band alignment (HSE06, as a correction to r²SCAN) run on Zn2SiO4 in I-42d, (110) surface, against: CdTe (remark: about 2.1 eV more on a face of like energy) finished: barrier height for electron injection from CdTe (HSE06) = -0.81 eV, HSE06 limiting barrier height for carriers from CdTe = -0.81 eV